Formula & System & Method & Result \\
\hline
Au adatom on free-standing graphene with a F-passivated six-atom pore (one ring missing), one F on each of the 6 rim atoms & at its adsorption site & r2SCAN+rVV10 & atoms-in-molecules (AIM) charge on Au -0.02 e; Hirshfeld spin moment of Au 0.53 μB; total magnetic moment 1 μB; distance of closest approach between Au and C atoms 2.15 Å \\
one Au atom on a free-standing h-BN monolayer with a four-atom vacancy (one N atom plus its three nearest neighbors removed) & at its adsorption site & r2SCAN+rVV10 & atoms-in-molecules (AIM) charge on Au 0.88 e; Hirshfeld spin moment of Au 0.01 μB; total magnetic moment 1 μB; distance of closest approach between Au and N atoms 1.94 Å \\
one Au atom on free-standing monolayer 1H-MoTe2 with one Te vacancy in the upper face & where it lands from above & r2SCAN+rVV10 & atoms-in-molecules (AIM) charge on Au -0.44 e; Hirshfeld spin moment of Au 0.09 μB; total magnetic moment 1 μB; distance of closest approach between Au and Mo atoms 2.71 Å \\